DFT results

Within SevenNet-l3i5 (machine-learned potential), La4N2Te3 [Pnnm, orthorhombic] is found to have an incompressibility of 47 GPa.

MoVS2Se2 [P3m1, trigonal] was studied in DFT-PBE (remark: doubtful: it includes the strain energy of another functional's geometry), where its E_form equals -0.8 eV per atom.

PbSi3C2Ge2 [Pm, monoclinic] was studied in DFT-r2SCAN, where its mass per unit volume equals 5.564 g/cm3, its ⟨d_NN⟩ equals 2.049 angstrom, its lattice parameter a equals 5.178 angstrom, its lattice parameter b equals 3.633 angstrom, its unit-cell parameter c equals 7.310 angstrom and its conventional unit cell angle β equals 91.15 deg.

Within PET-OMAD-S (machine-learned potential), barium triselenide [P-421m, tetragonal] is found to have a lowest Γ-point phonon frequency excluding acoustic modes (imaginary reported as negative) of 57.55 cm-1.

Within PW91, HZO [P-4m2, tetragonal] ((001) biaxial strain, ε_∥ = +4.5%, ε_⊥ = 0) is found to have a calculated bandgap of 3.5 eV.

Within DFT-PBEsol, magnesium metagermanate [C2/m, monoclinic] ((001) biaxial strain, ε_∥ = +2%, ε_⊥ = 0) is found to have an effective mass of electrons of 0.33 m0.

Within DFT-PBE, body-centered cubic molybdenum is found to have a D(E) averaged from about 0.2 eV below to about 0.2 eV above E_F of 0.632 states/eV per atom, a Fermi-surface average of v_F of 7.829 10⁵ m/s, a G_H of 120.8 GPa, a VRH-averaged elastic modulus E of 313.9 GPa, a stiffness matrix element C11 of 465.1 GPa and a stiffness matrix element C12 of 157.8 GPa. In experiments on it, the shear modulus is 125 GPa (bcc, polycrystal), the Young's modulus is 343 GPa (single crystal or bulk), the C11 is 450 GPa (bcc) and the C12 is 172 GPa (cubic, single crystal, 298 K, adiabatic).

WMoS2Se2 [P-6m2, hexagonal] ((0001) in-plane biaxial strain of -2.4%) was studied in GFN1-xTB (tight binding) (remark: doubtful: it relaxed to a cell whose proportions differ from the given one's by over 8%), where its elastic strain energy equals 13.08 meV/atom and its average of the two in-plane principal stresses (tension taken as positive) equals -5.011 GPa.